With DFT (PBEsol), we obtain for Pd substituting for Cu (site 3 of 3) in Sr2Cu4Ga3Sn (space group P-4m2) (12.5% Pd) a density of states within about 0.4 eV of the Fermi level of 0.463 states/eV per atom.
Calculations on the (11-20) surface of Sc2GeTe (space group R3m) (9.9 Å film) with MS-B86bl (remark: doubtful: it includes the strain energy of another functional's geometry) yield a surface energy of 1.1 J/m2.
With MS2, we obtain for a freestanding sheet of HfSSe an electron affinity of 5.0 eV.
With DFT (LDA), we obtain for triclinic Ag₃AuO₆ (space group P1) (remark: doubtful: it includes the strain energy of another functional's geometry) an energy of mixing from Ag2O3 and Au2O3 in the Fdd2 structure of -8.416 meV/atom.
With vdW-DF-cx, we obtain for neutral Cr_Rh (next to 2 Cr and 10 Rh) in tetragonal CrRh₈ (space group I4/mmm) (27-atom cell) a density of states within about 0.4 eV of the Fermi level of 1.125 states/eV per atom, a spin polarisation near the Fermi level of 5.59 %, a net spin moment of the cell of 1.872 μB and a largest spin moment on one atom of 1.377 μB.
With hybrid DFT (HSE06), we obtain for a neutral Ni vacancy in MoPt3Ni3 (space group P63/m) (28-atom cell, from the pure elements) (remark: doubtful: it includes the strain energy of another functional's geometry) a formation energy of 1.2 eV.
Calculations on the (10-10) surface of MgLaAu4Zn2 (space group R-3m) (5.1 Å film) with DFT (PBEsol) yield a work function of 3.9 eV.
Calculations on trigonal Cu₂F₆Ti (space group P3̄1m) with DFT (PBEsol) yield a volume of 12 Å³/atom.
Calculations on the (110) surface of monoclinic BiSTe (space group C2/m) (16.4 Å film) with optPBE-vdW yield a surface energy of 0.4 J/m2.
With DFT (r2SCAN), we obtain for neutral V_S (site 3 of 3) in monoclinic Cd₂Pb₃S₅ (space group C2/m) (30-atom cell) a mean outward shift of the defect site's first shell of neighbours of -0.121 Å and a largest shift of a host atom of 0.129 Å.
With DFT (PBEsol), we obtain for a freestanding sheet of Se₂Te₂TiZr a lattice constant a of 3.649 Å, a lattice constant b of 6.374 Å and a height between the outermost atoms of 3.648 Å.
With DFT (PBEsol), we obtain for the (11-20) surface of RhCoCu2Al6 (space group P3m1) (6.1 Å film) a surface energy of 1.7 J/m2.
With hybrid DFT (HSE06), we obtain for a vanadium-on-chromium substitution in tetragonal AlCrMn (space group I4mm) (1 in 9) a substitution energy of -1.6 eV.
With DFT (r2SCAN), we obtain for CuHgF5 (space group C2/m) a largest spin moment on one atom of 1.128 μB.
Calculations on Pb2ZrSnO6 (space group R3) with DFT (LDA) yield an energy of mixing from PbSnO3 and PbZrO3 in the R3c structure of -18.68 meV/atom.
With DFT (PBEsol), we obtain for the (110) surface of MgNb2Ir3 (space group P4/mmm) (8.3 Å film) a calculated band gap of 0.0 eV.
Calculations on neutral Sr_Sn (8-fold site) in monoclinic Au₂Sn₅Sr₅ (space group C2/m) (36-atom cell) with DFT (LDA) (remark: doubtful: a label or description may not fit the structure that was computed) yield a density of states within about 0.4 eV of the Fermi level of 0.511 states/eV per atom.
Calculations on orthorhombic C₂Cr₄LaLu₃Si₄ (space group Amm2) with PET-OMat-S (machine-learned potential) yield a volume of 16 Å³/atom.
With DFT (r2SCAN), we obtain for rhombohedral AuCoSn₆ (space group R3̄) a bulk modulus of 67 GPa.
With hybrid DFT (HSE06), we obtain for the (110) surface of tetragonal MoV₂ (space group I4/mmm) (8.5 Å film) a density of states within about 0.2 eV of the Fermi level of 0.769 states/eV per atom.
Calculations on a neutral Ta vacancy in Ta2RhC (space group R-3m) (28-atom cell) with hybrid DFT (HSE06) yield a density of states within about 0.4 eV of the Fermi level of 0.408 states/eV per atom.
With DFT (r2SCAN), we obtain for monoclinic CrP₈Ti (space group C2) (remark: doubtful) a magnetic moment of 0.0 μB/atom.
Calculations on As_Ge in tetragonal GeNi₅Sn (space group P4/mmm) (1 in 4) with N12 yield a substitution energy of -0.4 eV.
Calculations on Ca_Y in hexagonal Ge₅Y₃ (space group P6̄2c) (1 in 12) with DFT (PBEsol) (remark: doubtful) yield a substitution energy of 0.9 eV.